First-principles data

Mg2CdZnS4 (Cm), (010) surface, 9.9 Å film | HSE | calculated energy band gap 3.70 eV
hexagonal N₄NbTiZr₂ (P6̄m2) | r²SCAN | cell length a 3.066 Å | unit-cell parameter c 10.85 Å | volumetric mass density 7.129 g/cc | mean nearest-neighbor separation 2.205 Å | minimum atomic pair distance r_min 2.172 Å